Relaxed structures from a DFT study of these cases:
- tetrakis(dimethylamido)hafnium adsorbed on a full inhibitor layer of ethanol (bound by EtOH → C2H5O* + ½ H2; 7.8 per nm²) on bare cubic TaN(100), distorted
- the reaction [C2H5O]* + Hf(NMe2)4 → NMe2* + [C2H5O]Hf(NMe2)3 (Hf(NMe2)4 = tetrakis(dimethylamido)hafnium) at a full inhibitor layer of ethanol (bound by EtOH → C2H5O* + ½ H2; 7.8 per nm²) on bare cubic TaN(100), distorted
- the reaction Hf(NMe2)4 → Hf(NMe2)3* + NMe2* (Hf(NMe2)4 = tetrakis(dimethylamido)hafnium) at a full inhibitor layer of ethanol (bound by EtOH → C2H5O* + ½ H2; 7.8 per nm²) on bare cubic TaN(100), distorted
- the reaction Hf(NMe2)4 → C8H23HfN4* + H* (by C-H scission, on the surface's metal atoms; Hf(NMe2)4 = tetrakis(dimethylamido)hafnium) at a full inhibitor layer of ethanol (bound by EtOH → C2H5O* + ½ H2; 7.8 per nm²) on bare cubic TaN(100), distorted
- tetrakis(dimethylamido)hafnium adsorbed on a full inhibitor layer of ethanol (bound by EtOH → C2H5O* + ½ H2; 7.8 per nm²), less one molecule per cell, on bare cubic TaN(100), distorted
- the reaction Hf(NMe2)4 → C8H23HfN4* + H* (by C-H scission, on the surface's metal atoms; Hf(NMe2)4 = tetrakis(dimethylamido)hafnium) at a full inhibitor layer of ethanol (bound by EtOH → C2H5O* + ½ H2; 7.8 per nm²), less one molecule per cell, on bare cubic TaN(100), distorted
- the reaction Hf(NMe2)4 → Hf(NMe2)3* + NMe2* (Hf(NMe2)4 = tetrakis(dimethylamido)hafnium) at a full inhibitor layer of ethanol (bound by EtOH → C2H5O* + ½ H2; 7.8 per nm²), less one molecule per cell, on bare cubic TaN(100), distorted
- the reaction [C2H5O]* + Hf(NMe2)4 → NMe2* + [C2H5O]Hf(NMe2)3 (Hf(NMe2)4 = tetrakis(dimethylamido)hafnium) at a full inhibitor layer of ethanol (bound by EtOH → C2H5O* + ½ H2; 7.8 per nm²), less one molecule per cell, on bare cubic TaN(100), distorted

They can include metastable forms and reference structures, such as a clean host or a free molecule. Learned potentials proposed many of the starting structures, and made any amorphous part.

A slab (C32H84HfN52O12Ta48), relaxed in r2SCAN+rVV10 with the first 32 atoms held:
229
Lattice="12.4087 0 0 0 12.4087 0 0 0 30" pbc="T T F"
N 0 0 6
N 3.102 0 6
N 6.204 0 6
N 9.306 0 6
Ta 1.551 1.551 6
Ta 4.653 1.551 6
Ta 7.755 1.551 6
Ta 10.858 1.551 6
N 0 3.102 6
N 3.102 3.102 6
N 6.204 3.102 6
N 9.306 3.102 6
Ta 1.551 4.653 6
Ta 4.653 4.653 6
Ta 7.755 4.653 6
Ta 10.858 4.653 6
N 0 6.204 6
N 3.102 6.204 6
N 6.204 6.204 6
N 9.306 6.204 6
Ta 1.551 7.755 6
Ta 4.653 7.755 6
Ta 7.755 7.755 6
Ta 10.858 7.755 6
N 0 9.306 6
N 3.102 9.306 6
N 6.204 9.306 6
N 9.306 9.306 6
Ta 1.551 10.858 6
Ta 4.653 10.858 6
Ta 7.755 10.858 6
Ta 10.858 10.858 6
N 1.557 4.467 8.047
Ta 0.202 0.028 8.125
Ta 2.898 0.005 8.13
Ta 6.405 0.038 8.118
N 4.652 1.358 8.104
N 10.867 1.353 8.116
N 1.563 1.751 8.103
N 7.763 1.75 8.111
Ta 3.308 3.083 8.114
Ta 6.01 3.096 8.146
Ta 9.509 3.069 8.127
Ta 12.213 3.087 8.149
N 7.769 4.461 8.051
N 10.817 4.822 8.142
Ta 2.914 6.225 8.139
Ta 9.109 6.219 8.126
N 4.62 7.575 8.1
N 10.82 7.567 8.097
N 1.513 7.943 8.097
N 7.73 7.946 8.091
Ta 6.014 9.291 8.131
Ta 12.212 9.289 8.126
N 7.71 10.698 8.143
N 4.663 11.045 8.051
N 10.873 11.057 8.05
Ta 9.125 0.019 8.194
N 4.611 4.827 8.169
Ta 0.129 6.208 8.219
Ta 6.329 6.211 8.212
Ta 3.221 9.301 8.237
Ta 9.44 9.316 8.187
N 1.505 10.684 8.151
Ta 1.452 4.74 10.133
Ta 7.646 4.733 10.133
Ta 4.55 10.782 10.134
Ta 10.749 10.788 10.135
N 3.125 0.025 10.343
Ta 1.536 1.556 10.348
Ta 4.646 1.573 10.346
N 9.266 3.15 10.322
N 3.058 3.157 10.287
N 9.265 6.168 10.339
N 12.36 9.344 10.341
N 6.149 12.374 10.293
N 12.373 12.359 10.315
N 9.36 0.025 10.449
Ta 7.759 1.54 10.376
Ta 10.847 1.544 10.396
N 0.034 3.089 10.381
N 6.233 3.084 10.37
Ta 10.923 4.63 10.429
N 3.064 6.177 10.375
N 12.325 6.254 10.449
Ta 7.637 7.742 10.39
Ta 1.435 7.756 10.423
Ta 4.531 7.788 10.432
Ta 10.748 7.754 10.393
N 9.215 9.265 10.403
N 6.17 9.351 10.356
Ta 1.617 10.87 10.438
Ta 7.819 10.911 10.427
Ta 4.717 4.638 10.453
N 6.114 6.251 10.454
N 3.02 9.27 10.488
O 4.606 1.474 12.272
O 10.884 1.497 12.318
O 1.57 1.622 12.264
O 7.68 1.642 12.309
O 4.682 4.571 12.339
O 10.918 4.673 12.321
O 7.708 7.65 12.302
O 10.755 7.883 12.314
O 1.597 10.84 12.327
O 7.812 10.968 12.32
O 1.427 7.643 12.351
O 4.596 7.893 12.354
H 4.65 11.842 12.534
H 7.805 3.661 12.626
H 10.758 9.924 12.583
H 1.53 5.625 12.687
H 1.526 3.613 12.755
H 7.529 5.673 12.838
H 4.451 9.867 12.904
H 10.744 11.948 12.923
H 6.232 2.936 12.96
H 12.382 6.377 13.039
H 3.212 0.26 13.13
C 4.297 0.354 13.052
C 7.306 2.772 13.061
C 1.051 6.528 13.122
C 10.426 8.991 13.098
H 9.315 0.522 13.195
C 10.406 0.537 13.239
C 1.229 2.634 13.173
C 7.324 6.683 13.24
H 3.038 8.877 13.238
H 9.34 9.065 13.179
H 0.142 2.66 13.277
C 4.13 8.872 13.257
H 9.997 3.252 13.423
H 6.242 6.739 13.381
H 7.144 9.408 13.427
H 0.841 12.357 13.428
C 10.207 4.32 13.475
H 9.254 4.855 13.47
C 4.053 4.997 13.519
H 3.929 6.08 13.456
C 7.173 10.498 13.476
H 6.141 10.853 13.475
H 12.325 10.858 13.467
C 0.926 11.271 13.478
H 3.061 4.544 13.564
H 6.046 0.502 14.264
H 12.18 8.83 14.306
C 4.971 0.421 14.402
H 3.005 2.446 14.365
H 9.154 6.815 14.355
C 11.106 8.924 14.447
C 1.926 2.423 14.501
C 7.695 2.66 14.524
C 8.082 6.884 14.534
C 10.893 0.81 14.65
H 8.687 2.231 14.64
C 1.479 6.651 14.571
H 11.976 0.736 14.731
C 10.961 4.661 14.743
H 2.516 6.965 14.652
C 4.661 8.646 14.659
H 5.748 8.695 14.693
C 1.634 10.835 14.742
C 7.87 10.97 14.734
H 4.964 3.531 14.819
H 11.913 4.131 14.79
C 4.829 4.611 14.76
H 5.812 5.081 14.777
H 11.16 5.732 14.807
H 1.709 9.748 14.798
H 8.885 10.577 14.791
H 2.642 11.25 14.792
H 7.925 12.059 14.764
H 1.656 1.458 14.937
H 4.623 1.284 14.973
H 10.61 1.809 14.986
H 7.696 3.648 14.988
H 4.365 7.667 15.046
H 7.871 7.871 14.953
H 10.75 8.064 15.018
H 10.91 9.826 15.032
H 4.765 11.93 14.991
H 6.991 2.04 15.075
H 1.374 5.686 15.073
H 0.863 7.37 15.11
H 1.649 3.206 15.212
H 10.448 0.086 15.337
H 7.803 6.134 15.279
H 4.267 9.407 15.339
H 10.364 4.371 15.611
H 4.278 4.938 15.647
H 7.318 10.625 15.614
H 1.075 11.185 15.614
H 3.04 0.156 16.739
H 6.595 0.291 16.859
H 6.521 7.857 16.872
H 8.672 9.102 16.933
H 8.201 0.918 17.243
H 2.68 10.052 17.246
H 6.76 1.915 17.539
C 7.157 0.888 17.593
H 4.216 1.022 17.736
C 3.461 0.232 17.751
C 6.358 8.215 17.898
C 8.402 9.453 17.941
H 5.275 8.257 18.053
N 6.967 9.508 18.128
H 8.846 10.442 18.078
C 3.049 10.329 18.244
N 4.035 11.39 18.199
H 2.646 0.561 18.415
H 6.76 7.448 18.579
H 8.879 8.764 18.656
H 3.466 9.427 18.703
H 2.175 10.619 18.848
N 7.033 0.325 18.922
Hf 5.907 11.055 18.952
H 8.818 1.143 19.701
C 7.741 1.091 19.919
H 7.372 2.126 19.973
H 7.614 0.635 20.902
N 5.641 10.515 20.892
H 7.386 9.353 21.003
H 3.817 11.532 21.118
C 6.54 9.651 21.628
C 4.497 10.9 21.694
H 6.035 8.734 21.969
H 3.93 10.022 22.04
H 6.94 10.151 22.522
H 4.801 11.461 22.59

A slab (C24H60N48O12Ta48), relaxed in r2SCAN+rVV10 with the first 32 atoms held:
192
Lattice="12.4087 0 0 0 12.4087 0 0 0 22.5" pbc="T T F"
N 0 0 6
N 3.102 0 6
N 6.204 0 6
N 9.306 0 6
Ta 1.551 1.551 6
Ta 4.653 1.551 6
Ta 7.755 1.551 6
Ta 10.858 1.551 6
N 0 3.102 6
N 3.102 3.102 6
N 6.204 3.102 6
N 9.306 3.102 6
Ta 1.551 4.653 6
Ta 4.653 4.653 6
Ta 7.755 4.653 6
Ta 10.858 4.653 6
N 0 6.204 6
N 3.102 6.204 6
N 6.204 6.204 6
N 9.306 6.204 6
Ta 1.551 7.755 6
Ta 4.653 7.755 6
Ta 7.755 7.755 6
Ta 10.858 7.755 6
N 0 9.306 6
N 3.102 9.306 6
N 6.204 9.306 6
N 9.306 9.306 6
Ta 1.551 10.858 6
Ta 4.653 10.858 6
Ta 7.755 10.858 6
Ta 10.858 10.858 6
N 1.549 4.465 8.046
Ta 0.204 0.02 8.117
Ta 6.402 0.036 8.112
N 4.646 1.357 8.105
N 10.875 1.351 8.118
N 1.558 1.747 8.103
N 7.753 1.742 8.114
Ta 3.302 3.084 8.116
Ta 6.003 3.096 8.14
Ta 9.497 3.057 8.127
Ta 12.201 3.088 8.134
N 7.764 4.457 8.052
N 10.808 4.816 8.145
Ta 2.91 6.222 8.143
Ta 9.103 6.214 8.125
N 4.616 7.574 8.099
N 10.812 7.563 8.1
N 1.511 7.937 8.095
N 7.73 7.943 8.093
Ta 6.018 9.289 8.127
Ta 12.21 9.284 8.122
N 7.714 10.706 8.14
N 4.663 11.04 8.053
N 10.873 11.054 8.055
Ta 2.895 12.407 8.13
Ta 9.144 0.023 8.244
N 4.606 4.827 8.168
Ta 0.122 6.206 8.222
Ta 6.325 6.209 8.214
Ta 3.217 9.298 8.241
Ta 9.442 9.319 8.179
N 1.504 10.676 8.156
Ta 1.45 4.737 10.132
Ta 7.637 4.728 10.133
Ta 4.542 10.776 10.135
Ta 10.744 10.793 10.141
N 3.12 0.013 10.346
Ta 1.54 1.547 10.342
Ta 4.634 1.568 10.344
N 9.263 3.148 10.325
N 3.048 3.155 10.289
N 9.257 6.165 10.34
N 12.354 9.341 10.335
N 6.142 12.372 10.29
N 12.37 12.362 10.303
Ta 7.773 1.522 10.386
Ta 10.803 1.517 10.407
N 0.013 3.072 10.351
N 6.227 3.071 10.356
Ta 4.709 4.637 10.449
Ta 10.921 4.635 10.424
N 3.06 6.175 10.377
Ta 1.424 7.747 10.424
Ta 7.63 7.734 10.397
Ta 10.748 7.74 10.39
Ta 4.53 7.79 10.428
N 6.167 9.349 10.352
N 9.209 9.262 10.388
Ta 1.608 10.867 10.446
Ta 7.809 10.925 10.437
N 6.108 6.246 10.457
N 12.324 6.245 10.458
N 3.008 9.265 10.491
N 9.359 12.405 10.521
O 4.592 1.47 12.269
O 10.882 1.494 12.33
O 1.556 1.625 12.257
O 7.68 1.636 12.32
O 4.677 4.568 12.334
O 10.918 4.671 12.316
O 7.703 7.646 12.308
O 10.748 7.882 12.309
O 1.577 10.841 12.334
O 7.803 10.965 12.336
O 1.417 7.638 12.353
O 4.595 7.893 12.351
H 4.65 11.84 12.537
H 7.758 3.66 12.634
H 10.772 9.925 12.565
H 1.51 3.621 12.727
H 1.499 5.62 12.693
H 7.507 5.678 12.865
H 4.433 9.861 12.92
C 4.284 0.35 13.049
H 6.206 2.9 12.976
H 12.361 6.388 13.045
H 10.739 11.952 12.955
H 3.199 0.249 13.117
C 7.283 2.759 13.072
C 1.031 6.529 13.126
C 10.43 8.998 13.085
H 9.314 0.53 13.222
C 1.216 2.645 13.156
H 3.023 8.858 13.229
H 9.344 9.083 13.165
C 10.405 0.545 13.263
H 0.129 2.67 13.263
C 7.304 6.693 13.255
C 4.114 8.86 13.257
H 9.964 3.263 13.406
H 9.24 4.877 13.442
H 3.912 6.082 13.435
H 6.221 6.757 13.383
H 7.123 9.404 13.439
H 0.86 12.368 13.449
C 10.186 4.329 13.461
H 3.043 4.548 13.543
C 4.036 5 13.506
C 7.159 10.494 13.488
H 6.129 10.854 13.49
H 12.324 10.882 13.501
C 0.931 11.282 13.498
H 6.017 0.518 14.283
H 2.998 2.47 14.338
H 12.182 8.834 14.292
C 4.942 0.424 14.407
H 9.12 6.836 14.392
C 11.109 8.931 14.433
C 1.919 2.449 14.482
C 7.685 2.662 14.534
H 8.69 2.264 14.644
C 1.461 6.648 14.575
C 8.046 6.899 14.559
C 10.898 0.834 14.667
H 11.981 0.753 14.745
C 10.93 4.663 14.736
H 2.504 6.94 14.656
C 4.631 8.619 14.663
H 5.714 8.709 14.719
C 7.86 10.96 14.748
H 4.941 3.54 14.815
H 11.876 4.123 14.793
C 4.801 4.62 14.754
H 5.782 5.093 14.778
H 11.138 5.731 14.802
H 1.721 9.748 14.801
H 8.875 10.567 14.799
C 1.65 10.836 14.753
H 2.658 11.248 14.796
H 7.914 12.049 14.784
H 1.653 1.49 14.932
H 4.576 1.28 14.976
H 10.622 1.839 14.99
H 7.662 3.653 14.991
H 4.367 7.62 15.017
H 7.824 7.88 14.985
H 10.75 8.072 15.004
H 10.916 9.834 15.017
H 4.741 11.928 14.986
H 7.006 2.025 15.099
H 1.334 5.687 15.079
H 0.86 7.382 15.112
H 1.647 3.241 15.184
H 7.763 6.139 15.293
H 10.45 0.122 15.366
H 4.189 9.344 15.35
H 10.321 4.379 15.599
H 4.241 4.944 15.635
H 7.312 10.614 15.628
H 1.1 11.182 15.632

A slab (C30H79HfN52O11Ta48), relaxed in r2SCAN+rVV10 with the first 32 atoms held:
221
Lattice="12.4087 0 0 0 12.4087 0 0 0 30" pbc="T T F"
N 0 0 6
N 3.102 0 6
N 6.204 0 6
N 9.306 0 6
Ta 1.551 1.551 6
Ta 4.653 1.551 6
Ta 7.755 1.551 6
Ta 10.858 1.551 6
N 0 3.102 6
N 3.102 3.102 6
N 6.204 3.102 6
N 9.306 3.102 6
Ta 1.551 4.653 6
Ta 4.653 4.653 6
Ta 7.755 4.653 6
Ta 10.858 4.653 6
N 0 6.204 6
N 3.102 6.204 6
N 6.204 6.204 6
N 9.306 6.204 6
Ta 1.551 7.755 6
Ta 4.653 7.755 6
Ta 7.755 7.755 6
Ta 10.858 7.755 6
N 0 9.306 6
N 3.102 9.306 6
N 6.204 9.306 6
N 9.306 9.306 6
Ta 1.551 10.858 6
Ta 4.653 10.858 6
Ta 7.755 10.858 6
Ta 10.858 10.858 6
N 1.556 4.456 8.042
Ta 0.16 0.017 8.115
Ta 2.879 0.011 8.104
Ta 6.349 0.046 8.128
Ta 9.084 0 8.108
N 4.63 1.391 8.134
N 10.837 1.352 8.114
N 1.536 1.735 8.131
N 7.771 1.762 8.077
Ta 3.29 3.086 8.105
Ta 9.527 3.092 8.149
N 7.79 4.461 8.082
N 4.609 4.812 8.148
N 10.829 4.836 8.105
Ta 2.929 6.233 8.126
Ta 9.113 6.233 8.121
N 4.645 7.593 8.085
N 10.845 7.585 8.076
N 7.68 7.942 8.114
N 1.495 7.955 8.109
Ta 6 9.333 8.146
Ta 12.208 9.321 8.132
N 10.809 11.046 8.06
N 4.625 11.064 8.061
Ta 12.231 3.082 8.218
Ta 0.15 6.196 8.161
Ta 6.335 6.18 8.164
N 1.514 10.696 8.19
N 7.693 10.707 8.215
Ta 6.039 3.121 8.293
Ta 3.207 9.3 8.282
Ta 9.395 9.285 8.266
Ta 1.478 4.745 10.131
Ta 10.771 10.78 10.141
Ta 7.639 1.567 10.153
Ta 7.642 4.643 10.164
Ta 4.567 10.778 10.154
N 3.076 0.021 10.283
N 9.249 0.022 10.319
N 3.044 3.117 10.288
N 9.257 6.132 10.334
N 3.085 6.155 10.331
N 12.312 6.262 10.323
N 12.359 12.342 10.319
N 6.149 12.364 10.318
Ta 1.432 1.573 10.399
Ta 4.7 1.625 10.388
Ta 10.878 1.596 10.394
N 9.241 3.1 10.365
Ta 10.888 4.564 10.394
N 6.13 6.233 10.362
Ta 1.499 7.781 10.389
Ta 7.721 7.773 10.408
Ta 10.69 7.782 10.399
N 6.157 9.316 10.381
N 12.353 9.323 10.359
N 0.054 3.144 10.486
Ta 4.722 4.534 10.519
Ta 4.474 7.79 10.453
Ta 1.58 10.827 10.469
Ta 7.79 10.814 10.497
N 3.027 9.324 10.571
N 9.242 9.329 10.562
N 6.31 3.089 10.689
O 4.623 1.434 12.317
O 10.784 1.451 12.305
O 1.546 1.611 12.308
O 10.924 4.549 12.314
O 1.441 7.513 12.299
O 7.696 7.604 12.326
O 10.785 7.798 12.316
O 4.59 4.616 12.396
H 1.479 5.442 12.354
O 4.522 7.868 12.378
O 1.502 10.884 12.358
O 7.692 10.965 12.388
H 4.681 11.802 12.555
H 7.587 5.616 12.764
H 8.961 0.663 12.862
H 10.515 9.75 12.915
H 2.139 3.457 12.952
H 0.046 6.221 13.034
C 1.13 6.328 12.958
H 4.289 9.83 12.96
H 3.206 0.19 13.107
C 4.292 0.305 13.068
H 0.391 3.133 13.056
H 6.115 6.545 13.062
C 7.203 6.579 13.148
C 1.386 2.693 13.202
H 9.122 4.31 13.249
H 2.902 8.788 13.23
H 0.338 12.324 13.224
C 9.763 1.307 13.26
H 9.83 5.934 13.311
C 10.392 8.718 13.297
C 3.992 8.818 13.282
H 12.126 10.669 13.308
H 6.139 2.614 13.436
C 10.064 4.868 13.368
H 7.059 9.305 13.375
C 0.623 11.281 13.383
H 9.324 2.292 13.469
H 9.322 8.6 13.487
C 7.088 10.385 13.523
H 6.059 10.741 13.586
C 4.804 4.273 13.74
H 6.972 4.129 13.821
C 6.091 3.525 14.027
H 3.954 3.667 14.075
H 2.909 6.246 14.139
H 4.781 5.207 14.318
C 1.831 6.227 14.289
H 12.275 8.591 14.317
H 5.989 0.487 14.386
H 10.64 12.081 14.361
C 4.906 0.371 14.452
C 10.319 0.701 14.533
C 1.569 2.253 14.64
C 7.613 6.756 14.598
C 11.213 8.518 14.552
H 10.958 3.462 14.74
C 10.689 4.519 14.705
H 8.694 6.73 14.732
C 4.466 8.589 14.702
C 1.27 11.083 14.737
H 2.574 1.866 14.812
H 1.56 5.294 14.785
H 5.537 8.753 14.804
H 8.857 10.393 14.768
C 7.826 10.746 14.792
H 2.159 11.707 14.831
H 11.177 1.277 14.881
H 0.853 1.475 14.904
H 11.594 5.106 14.876
H 1.548 7.06 14.938
H 1.561 10.04 14.879
H 7.838 11.825 14.939
H 4.515 1.22 15.016
H 11.023 7.53 14.979
H 4.247 7.574 15.035
H 7.253 7.71 14.985
H 4.687 11.868 15.014
H 6.102 3.261 15.09
H 7.17 5.963 15.206
H 9.569 0.696 15.322
H 1.413 3.101 15.312
H 10.966 9.271 15.306
H 3.951 9.283 15.373
H 9.987 4.723 15.518
H 0.575 11.359 15.535
H 7.325 10.292 15.652
H 8.052 2.404 15.887
H 3.224 4.918 16.293
H 7.252 0.961 16.527
H 4.933 4.929 16.746
C 7.752 1.89 16.814
H 3.373 11.506 16.825
H 7.761 4.565 17.12
C 3.918 4.861 17.142
H 8.68 1.628 17.348
H 2.55 0.55 17.401
H 5.741 11.131 17.47
N 6.88 2.708 17.62
H 1.643 3.46 17.69
C 3.255 12.174 17.689
H 3.735 5.75 17.768
N 3.749 3.637 17.889
C 7.518 3.951 18.001
N 4.518 0.338 18.091
C 5.516 11.733 18.365
Hf 5.092 2.244 18.484
C 2.424 3.517 18.463
H 2.799 11.58 18.495
H 8.454 3.784 18.555
H 6.86 4.55 18.642
H 6.462 12.19 18.689
H 2.345 2.609 19.073
H 2.182 4.369 19.117
H 5.199 11.041 19.159
H 4.956 4.575 20.4
N 5.226 2.494 20.511
H 5.463 0.466 21.008
C 5.164 3.796 21.14
C 5.433 1.447 21.487
H 6.106 4.057 21.647
H 4.366 3.842 21.898
H 6.378 1.579 22.038
H 4.626 1.423 22.235

A slab (C22H55N48O11Ta48), relaxed in r2SCAN+rVV10 with the first 32 atoms held:
184
Lattice="12.4087 0 0 0 12.4087 0 0 0 22.5" pbc="T T F"
N 0 0 6
N 3.102 0 6
N 6.204 0 6
N 9.306 0 6
Ta 1.551 1.551 6
Ta 4.653 1.551 6
Ta 7.755 1.551 6
Ta 10.858 1.551 6
N 0 3.102 6
N 3.102 3.102 6
N 6.204 3.102 6
N 9.306 3.102 6
Ta 1.551 4.653 6
Ta 4.653 4.653 6
Ta 7.755 4.653 6
Ta 10.858 4.653 6
N 0 6.204 6
N 3.102 6.204 6
N 6.204 6.204 6
N 9.306 6.204 6
Ta 1.551 7.755 6
Ta 4.653 7.755 6
Ta 7.755 7.755 6
Ta 10.858 7.755 6
N 0 9.306 6
N 3.102 9.306 6
N 6.204 9.306 6
N 9.306 9.306 6
Ta 1.551 10.858 6
Ta 4.653 10.858 6
Ta 7.755 10.858 6
Ta 10.858 10.858 6
N 1.56 4.451 8.043
Ta 0.167 0.018 8.113
Ta 2.89 0.012 8.109
Ta 6.359 0.049 8.141
Ta 9.088 0 8.111
N 10.842 1.35 8.117
N 4.641 1.392 8.138
N 1.546 1.733 8.126
N 7.769 1.766 8.062
Ta 3.296 3.083 8.104
Ta 9.532 3.088 8.125
N 7.797 4.459 8.077
N 10.837 4.829 8.116
Ta 2.931 6.227 8.126
Ta 9.118 6.233 8.119
N 4.647 7.589 8.08
N 10.851 7.583 8.077
N 7.682 7.938 8.117
N 1.501 7.951 8.112
Ta 6.004 9.329 8.145
Ta 12.213 9.318 8.132
N 10.815 11.042 8.059
N 4.634 11.064 8.063
Ta 12.24 3.076 8.23
N 4.611 4.81 8.151
Ta 0.155 6.19 8.158
Ta 6.337 6.174 8.169
N 1.52 10.697 8.193
N 7.697 10.705 8.216
Ta 6.046 3.119 8.306
Ta 3.214 9.3 8.278
Ta 9.397 9.284 8.271
Ta 1.492 4.746 10.132
Ta 10.782 10.775 10.138
Ta 7.668 1.556 10.164
Ta 7.64 4.665 10.159
Ta 4.578 10.774 10.156
N 3.084 0.014 10.289
N 9.272 0.014 10.316
N 3.053 3.111 10.29
N 9.259 3.112 10.316
N 9.264 6.131 10.331
N 3.095 6.156 10.329
N 12.327 6.256 10.323
N 12.365 12.336 10.316
N 6.158 12.354 10.324
Ta 1.439 1.572 10.397
Ta 4.713 1.623 10.391
Ta 10.907 1.593 10.374
Ta 10.896 4.558 10.398
N 6.133 6.242 10.365
Ta 1.513 7.782 10.396
Ta 4.486 7.783 10.444
Ta 7.734 7.781 10.41
Ta 10.702 7.774 10.398
N 6.165 9.313 10.382
N 12.362 9.315 10.361
N 0.07 3.151 10.494
Ta 4.72 4.535 10.52
Ta 1.583 10.826 10.473
Ta 7.794 10.8 10.498
N 3.036 9.326 10.569
N 9.262 9.325 10.574
N 6.32 3.097 10.672
O 4.643 1.425 12.322
O 10.813 1.488 12.296
O 1.534 1.601 12.307
O 10.924 4.546 12.309
O 1.467 7.505 12.304
O 7.705 7.614 12.331
O 10.807 7.767 12.313
O 4.569 4.629 12.4
H 1.565 5.434 12.359
O 4.54 7.861 12.373
O 1.479 10.886 12.362
O 7.7 10.954 12.389
H 7.88 0.954 12.487
H 4.764 11.802 12.594
H 7.649 5.614 12.726
H 8.616 2.559 12.872
H 10.532 9.703 12.946
H 4.428 9.845 12.899
H 3.217 0.136 13.03
H 0.415 3.194 12.962
H 0.106 6.175 13.04
C 1.187 6.31 12.962
H 6.151 6.5 13.041
H 9.871 12.221 13.036
C 4.299 0.29 13.064
H 2.183 3.377 13.067
C 7.237 6.561 13.13
C 9.94 0.895 13.215
C 8.549 1.514 13.167
C 1.349 2.673 13.207
H 2.968 8.903 13.178
C 4.058 8.863 13.243
H 0.318 12.318 13.242
H 9.141 4.399 13.3
C 10.422 8.667 13.314
H 12.1 10.663 13.309
H 6.041 2.617 13.445
C 10.134 4.855 13.417
H 9.993 5.939 13.444
C 0.598 11.271 13.391
H 9.356 8.54 13.52
H 7.166 9.329 13.48
C 7.202 10.414 13.591
H 6.934 4.114 13.747
H 6.179 10.771 13.732
C 4.776 4.311 13.751
C 6.05 3.54 14.015
H 8.045 1.472 14.134
H 3.917 3.724 14.099
H 2.965 6.322 14.135
H 10.362 1.03 14.221
H 4.777 5.253 14.315
C 1.893 6.235 14.294
H 12.321 8.548 14.302
C 4.796 0.394 14.492
H 5.881 0.503 14.525
C 1.313 2.186 14.64
H 10.921 3.271 14.644
C 7.642 6.713 14.585
C 11.265 8.454 14.553
C 10.764 4.349 14.698
H 8.723 6.743 14.716
C 4.5 8.649 14.675
H 9.08 10.506 14.664
C 1.24 11.055 14.745
H 0.453 1.535 14.806
H 1.687 5.283 14.787
H 5.579 8.733 14.782
C 8.039 10.803 14.793
H 2.218 1.632 14.889
H 11.731 4.827 14.87
H 1.563 7.046 14.947
H 1.534 10.011 14.869
H 2.127 11.68 14.856
H 4.356 1.263 14.986
H 11.099 7.453 14.961
H 7.23 7.632 15.002
H 4.198 7.668 15.041
H 8.009 11.876 14.979
H 6.112 3.301 15.081
H 4.522 11.908 15.057
H 7.248 5.879 15.169
H 1.23 3.034 15.324
H 11.019 9.184 15.328
H 4.034 9.404 15.315
H 0.538 11.313 15.542
H 10.115 4.568 15.55
H 7.648 10.299 15.681
